Simulation summary

compound, case, theory, remark, result
clean m-HfO2(001), "Ru atom (bonded to 4 O, and to O of the surface) of intact adsorbed RuO4, coverage = 0.95/nm2", HSE06 ΔSCF on r2SCAN+rVV10 geometries, "its lab check passed, but had no case like this; the surface is metastable, as it has a lower form; its calibration, in a metal, may not carry over; a bond of the surface opens; less sure, as electrons probably drifted into a level that the hole pulls down; functionals disagree widely; less sure for a transition metal in a compound", BE(Ru 3d5/2) relative to E_vac of the surface prior to adsorption (single-line experimental calibration) 292.07 eV
adsorbate-free Ru(0001), "surface Ru atom (bonded to H and 9 Ru; level with the adsorbate-free surface's top heavy atom) beside intact adsorbed Mo(NtBu)2(NMe2)2, coverage = 0.63/nm2", RPBE ΔSCF on r2SCAN+rVV10 geometries, "its lab check passed, but had no case like this; partly dissociated, with a bond stretched by over 18%", Ru 3d5/2 core-level binding energy relative to E_F (calibrated against one experimental peak) 279.65 eV; Ru 3d5/2 BE shift from the substrate signal -0.35 eV
Si(111) slab with every first-layer Si terminated by a single CH3, "Ru atom (in HO2Ru; bonded to H and 2 O, and to C of the surface) of reacted RuO4 (split into HORu (with H from the slab, on C) and 3 × O (on Si)), coverage = 0.87/nm2", r2SCAN ΔSCF on r2SCAN+rVV10 geometries, "its lab check passed, but had no case like this; its calibration, in a metal, may not carry over; other products may be lower; less sure, as electrons probably drifted into a level that the hole pulls down; less sure for a transition metal in a compound", BE(Ru 3d5/2) relative to E_vac of the surface prior to adsorption (single-line experimental calibration) 285.30 eV
"bare, unpassivated (110) RuAl", "surface Ru atom (bonded to H, 6 Al and 4 Ru, and to C of the adsorbate; 0.1 Å above the adsorbate-free surface's top heavy atom) beside intact adsorbed CoCp2, coverage = 1.00/nm2", r2SCAN ΔSCF on r2SCAN+rVV10 geometries, "its lab check passed, but had no case like this; partly dissociated, with a bond stretched by over 18%; may be in another magnetic state; its calibration, in a metal, may not carry over; at best metastable, as a reacted form is lower", Ru 3d5/2 core-level binding energy relative to E_F (calibrated against one experimental peak) 278.88 eV
bare (100)-oriented germanium surface with asymmetric dimers in a primitive (2×2) pattern, "Ru atom (bonded to 7 C, and to 3 Ge of the surface) of intact adsorbed Ru(EtCp)2, coverage = 0.78/nm2", PBEsol ΔSCF on r2SCAN+rVV10 geometries, "its lab check passed, but had no case like this; partly dissociated, with a bond stretched by over 18%; its calibration, in a metal, may not carry over; less sure for a transition metal in a compound", BE(Ru 3d5/2) relative to E_vac of the surface prior to adsorption (single-line experimental calibration) 285.02 eV
adsorbate-free W(110), "Ru atom (in C8H10O2Ru; bonded to 6 C, and to 2 W of the surface) of the adsorbed product of the step Ru(dmbd)(CO)3 → Ru(dmbd)(CO)2* + CO* (dmbd = 2,3-dimethylbutadiene), coverage = 0.88/nm2", RPBE ΔSCF on r2SCAN+rVV10 geometries, "its lab check passed, but had no case like this; its calibration, in a metal, may not carry over; the product may have lower forms; less sure for a transition metal in a compound", Ru 3d5/2 core-level binding energy relative to E_F (calibrated against one experimental peak) 280.29 eV
NH-terminated TiN(111) (1 ML of NH on the sites of the next N layer), "Ru atom (bonded to 4 O) of intact adsorbed RuO4, coverage = 1.08/nm2", RPBE ΔSCF on r2SCAN+rVV10 geometries, "its lab check passed, but had no case like this; an idealized termination; its calibration, in a metal, may not carry over; a bond of the surface opens; less sure for a transition metal in a compound", Ru 3d5/2 core-level binding energy relative to E_F (calibrated against one experimental peak) 282.58 eV
"Al2O3 (amorphous, 7.2 surface OH per nm²)", "Ru atom (in a molecule with no bond to the surface; bonded to 10 C) of intact adsorbed RuCp2, coverage = 0.90/nm2", HSE06 ΔSCF on r2SCAN+rVV10 geometries, "its lab check passed, but had no case like this; one small patch, and a learned potential made the glass; the surface is metastable, as it has a lower form; its calibration, in a metal, may not carry over; less sure for a transition metal in a compound", BE(Ru 3d5/2) relative to E_vac of the surface prior to adsorption (single-line experimental calibration) 285.24 eV